Task: estimate the HSE06 on r2SCAN geometries result for an O atom (bonded to 1 In, 1 Ga and 1 Zn; 3.22 Å from the defect) at an O vacancy (charge +2; the missing O was bonded to 2 In, 1 Ga and 1 Zn; nearest metals In at 2.3 Å, In at 2.3 Å, Zn at 2.5 Å, Ga at 2.9 Å and In at 3.3 Å) in a-InGaZnO (In:Ga:Zn = 5:1:3) (remark: such values missed their lab check; a learned potential made the glass; the structure isn't a minimum in HSE06; includes a lasting rearrangement of the glass).
Answer: nuclear quadrupole coupling constant C_Q of ¹⁷O 5.72 MHz

Q: What does HSE06 on r2SCAN geometries give for an O atom (neighbours In at 2.12 Å (which has 4 O), In at 2.16 Å (5 O), In at 2.19 Å (5 O), In at 2.55 Å (5 O); 2.62 Å from the defect) at interstitial H (charge -1; as H on metal; nearest metals In at 1.8 Å, In at 2.0 Å, In at 2.8 Å, In at 3.2 Å and In at 3.3 Å) in amorphous In₂O₃ (remark: such values missed their lab check; a learned potential made the glass; usually not the lowest form at this charge)?
A: The nuclear quadrupole coupling constant C_Q of ¹⁷O is 3.89 MHz and the EFG asymmetry parameter η is 0.41.

Task: estimate the HSE06 on r2SCAN geometries result for an O atom (bonded to 4 Zn; to 1 In and 3 Zn without the defect; 3.98 Å from the defect) at an O vacancy holding one H (charge +1; as H on metal; the missing O was bonded to 1 In and 2 Zn; nearest metals Zn at 2.0 Å, Zn at 2.2 Å, In at 2.5 Å, Zn at 3.0 Å and In at 3.1 Å) in a-InGaZnO (In:Ga:Zn = 2:1:3) (remark: such values missed their lab check; a learned potential made the glass).
Answer: nuclear quadrupole coupling constant C_Q of ¹⁷O 3.56 MHz

Q: What does r²SCAN give for an O atom (bonded to 2 Ga and 1 Zn; 3.48 Å from the defect) at an O vacancy (charge +2; the missing O was bonded to 1 In and 2 Ga; nearest metals Ga at 2.2 Å, In at 2.5 Å, Ga at 2.7 Å, Ga at 3.2 Å and In at 3.7 Å) in amorphous InGaZnO4 (cooled at 3 K/ps) (remark: such values missed their lab check; a learned potential made the glass; includes a lasting rearrangement of the glass)?
A: The nuclear quadrupole coupling constant C_Q of ¹⁷O is 4.95 MHz and the EFG asymmetry parameter η is 0.47.